When Ti2NbCu (space group P4/mmm, tetragonal) is calculated with DFT (PBE), the density ρ is 6.52 g/cm3, the E_coh is 5.30 eV per atom and the density of states at the Fermi level is 1.26 per eV per atom.
When Fr3Ni2Cl7 (space group Cmmm, orthorhombic) is calculated with r²SCAN+U, the max. atomic moment is 1.67 Bohr magnetons, the magnetic polarization J is 0.00 T and the min(E_non-FM) − E_FM is -3 meV per magnetic atom.
When CsK2YF6 (space group F-43m) is calculated with DFT (r2SCAN), the density ρ is 3.36 g/cm3, the E_hull (compound itself excluded from the hull) is 53 meV/atom and the E_coh is 4.72 eV per atom.
We ran DFT (r2SCAN) on La4Ni2O9 (space group C222, orthorhombic) and found that its net magnetization is 0.0 μ_B/atom.